Simulation summary

Within HSE06, Mo2W in P4/nmm (remark: doubtful: it includes the strain energy of another functional's geometry) is found to have an energy of formation of 0.01 eV per atom.